ErRhGa (Pnma)
functional: DFT (PBE)
remark: 4f moments left out
net magnetic moment: 0.00 μB per atom

DySI (R-3m)
functional: DFT (PBE)
remark: 4f moments left out
net magnetic moment: 0.00 μB per atom

OsRhBeSi (I4/mmm)
functional: DFT (r2SCAN)
net magnetic moment: 0.00 μB per atom

RbAgZrTe₃ (P2₁/m)
functional: r2SCAN+rVV10
net magnetic moment: 0.00 μB per atom

ordered Ba₂.₅Ca₀.₅SiO₅ (C2)
functional: DFT (r2SCAN)
net magnetic moment: 0.00 μB per atom

NiMnO(SO₄) (C2/c)
functional: r2SCAN+U
net magnetic moment: 0.00 μB per atom

lithium hydrosulfide (Pmc2₁)
functional: DFT (PBE)
net magnetic moment: 0.00 μB per atom

MgGa₂Te₄ (R-3m)
functional: r2SCAN+rVV10
net magnetic moment: 0.00 μB per atom

Mn₄OSe₃ (P-4m2)
functional: r2SCAN+rVV10
net magnetic moment: 0.00 μB per atom

K₃Au₅In (Imma)
functional: DFT (PBE)
net magnetic moment: 0.00 μB per atom

CuOsF₆ (P-1)
functional: hybrid DFT (HSE06)
net magnetic moment: 0.00 μB per atom

NiPd₃O₆ (Immm)
functional: r2SCAN+U
remark: the magnetic order is undecided
net magnetic moment: 0.10 μB per atom

YScCo₂Ge₄ (P2₁/m)
functional: DFT (r2SCAN)
net magnetic moment: 0.00 μB per atom

LiYSn (P6₃mc)
functional: DFT (r2SCAN)
net magnetic moment: 0.00 μB per atom

Na2LuIO6 (R3)
functional: DFT (PBE)
net magnetic moment: 0.00 μB per atom

cuprous aluminum tetrachloride (Pmn2₁)
functional: r2SCAN+rVV10
net magnetic moment: 0.00 μB per atom